- Ba3SrZr4O12 [Pm]: PBEsol0 (remark: doubtful: it includes the strain energy of another functional's geometry) mixing enthalpy with respect to Pnma SrZrO3 and Pnma BaZrO3 8.308 meV/atom